First-principles data

Formula, Space group, Case, Theory, Remark, Result, observed
Nb7Au, P4/mmm, pressure: 16 GPa, GFN1-xTB (tight binding), doubtful: it relaxed to a cell whose proportions differ from the given one's by over 8%, lowest ω_opt(Γ) (< 0 if imaginary) 79.38 1/cm, -
Cs4Sr4AsPBi2, I4mm, -, HSEsol, -, lowest ω_opt(Γ) (< 0 if imaginary) 18.66 1/cm, -
VMo, Fd-3m, -, DFT (LDA), -, lowest ω_opt(Γ) (< 0 if imaginary) 241.8 1/cm, -
Na3VS3Se, R3m, -, DFT-HSE06, -, lowest ω_opt(Γ) (< 0 if imaginary) 42.94 1/cm, -
V3Cr, Immm, -, DFT-HSE06, -, lowest ω_opt(Γ) (< 0 if imaginary) 230.3 1/cm, -
Ga4P3As, P3m1, -, GFN1-xTB (tight binding), -, lowest ω_opt(Γ) (< 0 if imaginary) 49.94 1/cm, -
Ni3In2Se2, R-3m, "-2.25% biaxial strain in the (11-20) plane, other dimensions held", PET-OMAD-S (machine-learned potential), -, lowest ω_opt(Γ) (< 0 if imaginary) 84.28 1/cm, -
Cd3Zn3SeTe5, P3m1, -, PET-MAD-S 1.6 (machine-learned potential), -, lowest ω_opt(Γ) (< 0 if imaginary) 20.98 1/cm, -
PdGaAl, F-43m, -, HISS, -, lowest ω_opt(Γ) (< 0 if imaginary) 178.7 1/cm, -
LuAl2N3, Imm2, -, DFT-PBEsol, -, lowest ω_opt(Γ) (< 0 if imaginary) 157.3 1/cm, -
Pt3ZnGa2, P4/mmm, -, DFT-r2SCAN, -, lowest ω_opt(Γ) (< 0 if imaginary) 32.85 1/cm, -
W5Ag, Cmmm, -, EAM (force field), -, lowest ω_opt(Γ) (< 0 if imaginary) 114.6 1/cm, -
Sc3Ir2Ag, P4/mmm, -, DFT-r2SCAN, -, lowest ω_opt(Γ) (< 0 if imaginary) 76.14 1/cm, -
Ag5Sn, R32, -, DFT-PBEsol, -, lowest ω_opt(Γ) (< 0 if imaginary) 69.94 1/cm, -
LaPtSn, P-6m2, (11-20) plane strained biaxially by -2.4%, DFT-r2SCAN, -, lowest ω_opt(Γ) (< 0 if imaginary) 81.44 1/cm, -
Ge2N2O, Cmc2_1, "ε_[010] = +2%, uniaxial", DFT-PBEsol, -, "lowest ω_opt(Γ) (< 0 if imaginary) 137.0 1/cm; orientationally averaged electronic relative permittivity εr,∞ 4.159; long-wavelength refractive index n∞ averaged over polarisation directions 2.039", "Ge2N2O (phase not stated): refractive index 1.8 (film, GeO2 layer nitrided by long ammonia anneal)"